Simulation summary

r2SCAN+rVV10, with faces that a learned potential relaxed and DFT didn't run on ZnSnBi₂ (I4̄2d, #122), face: (0 0 1) finished: energy of formation of a 5 nm nanocrystal based on surface slabs optimised with an ML potential instead of DFT = 0.207 eV/atom
r2SCAN+U, with faces that a learned potential relaxed and DFT didn't run on Cr₂Te₄O₁₁ (P2₁/c, #14) finished: energy of formation of a 5 nm nanocrystal based on surface slabs optimised with an ML potential instead of DFT = -1.410 eV/atom
r2SCAN+rVV10, with faces that a learned potential relaxed and DFT didn't run on La4Ru (I41/amd) finished: energy of formation of a 5 nm nanocrystal based on surface slabs optimised with an ML potential instead of DFT = 0.023 eV/atom
r2SCAN+rVV10, with faces that a learned potential relaxed and DFT didn't run on NaSrTa₂O₆ (Cmmm, #65) finished: energy of formation of a 5 nm nanocrystal based on surface slabs optimised with an ML potential instead of DFT = -2.945 eV/atom
r2SCAN+rVV10, with faces that a learned potential relaxed and DFT didn't run on stannite-type Cu₂ZnSiTe₄ finished: energy of formation of a 5 nm nanocrystal based on surface slabs optimised with an ML potential instead of DFT = -0.096 eV/atom
r2SCAN+rVV10, with faces that a learned potential relaxed and DFT didn't run on ordered Mg₀.₅Hg₀.₅SiP₂ (I4̄, #82) finished: energy of formation of a 5 nm nanocrystal based on surface slabs optimised with an ML potential instead of DFT = -0.153 eV/atom
r2SCAN, with faces that a learned potential relaxed and DFT didn't run on Hf₂CoCuGe₂ (Pmc2₁, #26) finished: energy of formation of a 5 nm nanocrystal based on surface slabs optimised with an ML potential instead of DFT = -0.313 eV/atom
r2SCAN, with faces that a learned potential relaxed and DFT didn't run on LaCu₅Si₃ (Pnma, #62) finished: energy of formation of a 5 nm nanocrystal based on surface slabs optimised with an ML potential instead of DFT = -0.141 eV/atom
r2SCAN+rVV10, with faces that a learned potential relaxed and DFT didn't run on ScTi (P-6m2) finished: energy of formation of a 5 nm nanocrystal based on surface slabs optimised with an ML potential instead of DFT = 0.402 eV/atom
r2SCAN+rVV10, with faces that a learned potential relaxed and DFT didn't run on Mg3Cd2In6 (P-1) finished: energy of formation of a 5 nm nanocrystal based on surface slabs optimised with an ML potential instead of DFT = 0.067 eV/atom
r2SCAN, with faces that a learned potential relaxed and DFT didn't run on DyRu₂P₂ (I4/mmm, #139) finished: energy of formation of a 5 nm nanocrystal based on surface slabs optimised with an ML potential instead of DFT = -0.909 eV/atom
r2SCAN+rVV10, with faces that a learned potential relaxed and DFT didn't run on Ca6Pb5 (Ibam) finished: energy of formation of a 5 nm nanocrystal based on surface slabs optimised with an ML potential instead of DFT = -0.462 eV/atom
r2SCAN, with faces that a learned potential relaxed and DFT didn't run on alpha-Sr2VO4 (I4/mmm) finished: energy of formation of a 5 nm nanocrystal based on surface slabs optimised with an ML potential instead of DFT = -2.929 eV/atom
r2SCAN+rVV10, with faces that a learned potential relaxed and DFT didn't run on Ga2Si2O7 (C2/c) finished: energy of formation of a 5 nm nanocrystal based on surface slabs optimised with an ML potential instead of DFT = -2.514 eV/atom
r2SCAN, with faces that a learned potential relaxed and DFT didn't run on CuGeO₃ (P2₁/c, #14) finished: energy of formation of a 5 nm nanocrystal based on surface slabs optimised with an ML potential instead of DFT = -1.239 eV/atom
r2SCAN, with faces that a learned potential relaxed and DFT didn't run on MAX-phase Ti₂GeC finished: energy of formation of a 5 nm nanocrystal based on surface slabs optimised with an ML potential instead of DFT = -0.630 eV/atom
r2SCAN, with faces that a learned potential relaxed and DFT didn't run on MgGa₂SiN₄ (Pmn2₁, #31), face: (1 0 1) finished: energy of formation of a 5 nm nanocrystal based on surface slabs optimised with an ML potential instead of DFT = -0.794 eV/atom
r2SCAN, with faces that a learned potential relaxed and DFT didn't run on FeCo₄Al (C2/m, #12) finished: energy of formation of a 5 nm nanocrystal based on surface slabs optimised with an ML potential instead of DFT = 0.025 eV/atom
r2SCAN+rVV10, with faces that a learned potential relaxed and DFT didn't run on Rb₂MnH₆ (Fm3̄m, #225), face: (1 0 0) finished: energy of formation of a 5 nm nanocrystal based on surface slabs optimised with an ML potential instead of DFT = -0.195 eV/atom
r2SCAN+U, with faces that a learned potential relaxed and DFT didn't run on CuCrO2 (P63/mmc) finished: energy of formation of a 5 nm nanocrystal based on surface slabs optimised with an ML potential instead of DFT = -1.615 eV/atom
r2SCAN, with faces that a learned potential relaxed and DFT didn't run on Hf₂PbC MAX phase finished: energy of formation of a 5 nm nanocrystal based on surface slabs optimised with an ML potential instead of DFT = -0.451 eV/atom
r2SCAN+rVV10, with faces that a learned potential relaxed and DFT didn't run on K₂SrNb₂O₇ (I4/mmm, #139), face: (0 0 1) finished: energy of formation of a 5 nm nanocrystal based on surface slabs optimised with an ML potential instead of DFT = -2.867 eV/atom
r2SCAN+U, with faces that a learned potential relaxed and DFT didn't run on NiV2O6 (P-1) finished: energy of formation of a 5 nm nanocrystal based on surface slabs optimised with an ML potential instead of DFT = -2.033 eV/atom
r2SCAN, with faces that a learned potential relaxed and DFT didn't run on NaAgBi (P6̄m2, #187) finished: energy of formation of a 5 nm nanocrystal based on surface slabs optimised with an ML potential instead of DFT = -0.118 eV/atom
r2SCAN+rVV10, with faces that a learned potential relaxed and DFT didn't run on Sr₂CuCrO₃S (P4/nmm, #129) finished: energy of formation of a 5 nm nanocrystal based on surface slabs optimised with an ML potential instead of DFT = -2.222 eV/atom
r2SCAN+rVV10, with faces that a learned potential relaxed and DFT didn't run on CuZn₂GaTe₄ (I4̄, #82) finished: energy of formation of a 5 nm nanocrystal based on surface slabs optimised with an ML potential instead of DFT = -0.308 eV/atom
r2SCAN+rVV10, with faces that a learned potential relaxed and DFT didn't run on CaSc₂S₄ (Pnma, #62) finished: energy of formation of a 5 nm nanocrystal based on surface slabs optimised with an ML potential instead of DFT = -2.155 eV/atom
r2SCAN+U, with faces that a learned potential relaxed and DFT didn't run on MgMnTi2O6 (R3) finished: energy of formation of a 5 nm nanocrystal based on surface slabs optimised with an ML potential instead of DFT = -2.930 eV/atom
r2SCAN, with faces that a learned potential relaxed and DFT didn't run on β-MgMoO4 (C2/m) finished: energy of formation of a 5 nm nanocrystal based on surface slabs optimised with an ML potential instead of DFT = -2.451 eV/atom
r2SCAN+rVV10, with faces that a learned potential relaxed and DFT didn't run on BiGe₂Te₄ (C2/m, #12) finished: energy of formation of a 5 nm nanocrystal based on surface slabs optimised with an ML potential instead of DFT = 0.039 eV/atom
r2SCAN, with faces that a learned potential relaxed and DFT didn't run on Sc₃ZrO₆ (P2₁/m, #11) finished: energy of formation of a 5 nm nanocrystal based on surface slabs optimised with an ML potential instead of DFT = -3.530 eV/atom
r2SCAN+rVV10, with faces that a learned potential relaxed and DFT didn't run on Sr₃Bi₂O (Cmcm, #63) finished: energy of formation of a 5 nm nanocrystal based on surface slabs optimised with an ML potential instead of DFT = -1.517 eV/atom